First-principles data

With Boltzmann equation in r2SCAN, we obtain for LuHO (space group Pnma) a fractional contribution of intermode tunnelling to κph at T = 300 K from the phonon Boltzmann equation in r2SCAN of 2.00 %, a ratio of largest to smallest principal lattice thermal conductivity at 300 K from the phonon Boltzmann equation at the r²SCAN level of 1.19, a worst-direction phonon thermal conductivity kph at 300 K (Boltzmann transport, r2SCAN) of 11.39 W/m-K, a mean ratio of phonon line width to phonon frequency at 300 K (DFT-BTE, r2SCAN) of 1.80 %, an average lattice thermal conductivity at 300 K from the Boltzmann transport equation with r2SCAN of 12.61 W/m-K and a r²SCAN κl,avg at T = 300 K and grain size d = 20 nm of 4.2 W/m-K.

With r2SCAN, with independent particles, we obtain for La₅Mg₂N₆ (space group P6₃/mmc) an Im(ñ) of the film at 193 nm of 1.32 and a refractive index n of the film at 193 nm of 2.16.

Calculations on GeO₈ThZr₂ (space group Cm) with DFT-r2SCAN yield a density of 6.95 g cm⁻³, a formation energy with respect to competing phases of 38 meV/atom and a cohesive energy Ec of 7.01 eV per atom.

With r2SCAN+rVV10, we obtain for NaBi3S5 (space group C2/m) an atomic volume of 26.1 Å3/atom.